Calculated properties

bare Co(0001) slab, Mo atom (bonded to O and 4 Cl, and to 2 Co of the surface) of intact adsorbed MoOCl4, surface coverage 1.19 nm⁻²; r²SCAN on r²SCAN+rVV10 geometries (remark: at best metastable, as a reacted form is lower; may include a change of magnetic state); atoms-in-molecules (AIM) charge on Mo with the core vacancy present and its charge counted 1.19 e; m_spin at the Mo site (core hole present) 1.59 μB; ΔN_Bader of the adsorbate (core-hole state minus ground state, overestimates charge transfer) 1.20
distorted, bare (100) slab of cubic TaN, Mo atom (in ClMoO2; bonded to 2 O and Cl, and to N and Ta of the surface) of the adsorbed product of the step MoO2Cl2 → MoO2Cl* + Cl*, surface coverage 0.65 nm⁻²; r²SCAN on r²SCAN+rVV10 geometries (remark: the thin slab distorts; the surface is metastable, as it has a lower form; the program warned about the relaxation's electronic state; the product may have lower forms); ground-state Bader charge of Mo 1.40 e; atoms-in-molecules (AIM) charge on Mo with the core vacancy present and its charge counted 1.03 e; ΔN_Bader of the adsorbate (core-hole state minus ground state, overestimates charge transfer) 1.19
molybdenite (MoS2) (P6_3/mmc), S-site Se next to S-site F, 2H polytype, experimental lattice constants, charge state +1; DFT (r2SCAN); Bader charge of one Mo atom 1.7 Å from the defect center 1.27 e; S Bader charge averaged over 2 atoms located 2.7 Å from the center of the defect -0.62 e; Bader charge of one Mo atom 2.8 Å from the defect center (lower value of the 2 types at that distance) 1.21 e; partial charge q from Bader analysis of one Mo atom 2.8 Å away from the defect center, the higher in signed value of 2 types there 1.31 e; S Bader charge averaged over 2 atoms located 3.4 Å from the center of the defect -0.61 e; Bader charge of one Mo atom 3.6 Å from the defect center (lower value of the 2 types at that distance) 1.22 e
bare Mo(110) slab, surface Mo atom (bonded to 10 Mo, and to 2 C and O of the adsorbate; 0.1 Å above the adsorbate-free surface's top heavy atom) beside intact adsorbed Ru(acac)3, surface coverage 0.65 nm⁻²; r²SCAN on r²SCAN+rVV10 geometries (remark: partly dissociated, with a bond stretched by over 18%; at best metastable, as a reacted form is lower); ground-state Bader charge of Mo 0.36 e; atoms-in-molecules (AIM) charge on Mo with the core vacancy present and its charge counted -0.09 e